Calculated properties

MgY3Sc3Se8 (R-3m)
functional: HSEsol
density of states within about 0.4 eV of the Fermi level: 0.245 states/eV per atom

Sr₃IrN₃ (P6₃/m), neutral Ir self-interstitial, calculated in a cell of 28 atoms
functional: DFT-HSE06
density of states within about 0.4 eV of the Fermi level: 0.337 states/eV per atom

Ti₂Co (Fd3̄m), Mg-for-Ti substitution (6-fold site), site fraction 1/16
functional: DFT-r2SCAN
density of states within about 0.4 eV of the Fermi level: 1.098 states/eV per atom

VRh₆Ga (P4/mmm), Ag-for-Rh substitution (next to 8 Rh and 4 V), site fraction 1/24
functional: DFT-r2SCAN
density of states within about 0.4 eV of the Fermi level: 0.796 states/eV per atom

In₂BiSe₄ (Imma), Ge-for-In substitution (6-fold site), site fraction 1/8
functional: DFT (LDA)
density of states within about 0.4 eV of the Fermi level: 0.213 states/eV per atom

Hf₂ZrNbS₈ (P3m1), P-for-S substitution (site 1 of 8), site fraction 1/24
functional: rVV10
density of states within about 0.4 eV of the Fermi level: 0.314 states/eV per atom

β-MoB2 (R-3m), Ni substituting for Mo, 1 in 8
functional: DFT-HSE06
density of states within about 0.4 eV of the Fermi level: 0.259 states/eV per atom

Ir₂Si (Pnma), Cu-for-Si substitution, site fraction 1/8
functional: DFT-PBEsol
density of states within about 0.4 eV of the Fermi level: 0.532 states/eV per atom

VW₄O₁₂ (I4/mmm), neutral vanadium-on-W antisite defect, calculated in a cell of 34 atoms
functional: DFT-HSE06
density of states within about 0.4 eV of the Fermi level: 0.127 states/eV per atom
spin polarisation near the Fermi level: 23.29 %
net spin moment of the cell: 7.237 μB
largest spin moment on one atom: 1.860 μB

Hf₃Zr₄N₇ (R3), S-for-N substitution (site 2 of 3), site fraction 1/14
functional: r2SCAN+rVV10
density of states within about 0.4 eV of the Fermi level: 0.328 states/eV per atom

HfNbN₂ (Pbcm)
functional: r2SCAN+SOC
density of states within about 0.4 eV of the Fermi level: 0.297 states/eV per atom

ZrSn2TeSSe4 (Cm)
functional: vdW-DF2
density of states within about 0.4 eV of the Fermi level: 0.208 states/eV per atom

Hf₂NiP (P1̄)
functional: BEEF-vdW
density of states within about 0.4 eV of the Fermi level: 0.655 states/eV per atom

MnSn₂ (I4/mcm), Ca-for-Mn substitution, x_Ca = 12.5%
functional: vdW-DF-cx+SOC
density of states within about 0.4 eV of the Fermi level: 0.632 states/eV per atom
net spin moment of the cell: 14.94 μB
largest spin moment on one atom: 2.931 μB
largest orbital moment on one atom, in size: 0.042 μB

Ti2VTa3Ge3 (Amm2)
functional: DFT-r2SCAN
density of states within about 0.4 eV of the Fermi level: 0.754 states/eV per atom
energy of mixing from TiTaGe and VTaGe in the P-62m structure: 31.65 meV/atom

Nb5Ir7 (Pmm2), neutral Nb vacancy (site 1 of 3), 24-atom cell
functional: DFT-r2SCAN
density of states within about 0.4 eV of the Fermi level: 0.733 states/eV per atom

SrLa2InN (P4/mmm), neutral La-on-Sr antisite, 30-atom cell
functional: DFT-HSE06
density of states within about 0.4 eV of the Fermi level: 0.351 states/eV per atom

ZrTa₂C₃ (C2/c)
functional: r2SCAN+SOC
density of states within about 0.4 eV of the Fermi level: 0.274 states/eV per atom

IrPtCo₆Ni₂ (Pm)
functional: HSEsol
density of states within about 0.4 eV of the Fermi level: 0.284 states/eV per atom
spin polarisation near the Fermi level: -19.35 %
largest spin moment on one atom: 2.167 μB

TiMo2Pt (P42/mmc), neutral Mo vacancy, 32-atom cell
functional: DFT-HSE06
density of states within about 0.4 eV of the Fermi level: 0.820 states/eV per atom

ZrTi₂Ni₄Si₄ (Immm)
functional: DFT-PBEsol
density of states within about 0.4 eV of the Fermi level: 0.523 states/eV per atom
energy of mixing from Ti3Ni4Si4 and Zr3Ni4Si4 in the Immm structure: -24.09 meV/atom

Ta₃B₂ (P4/mbm), Au-for-Ta substitution (12-fold site), site fraction 1/18
functional: AM05
density of states within about 0.4 eV of the Fermi level: 0.299 states/eV per atom

Y₄Ag₃Zn (P4/mmm), Ga-for-Zn substitution, site fraction 1/4
functional: DFT-PBEsol
density of states within about 0.4 eV of the Fermi level: 0.843 states/eV per atom

Y₈ZnTe₄Se₃ (R3̄m), neutral Te monovacancy (site 1 of 2), calculated in a cell of 32 atoms
functional: DFT-HSE06
density of states within about 0.4 eV of the Fermi level: 0.401 states/eV per atom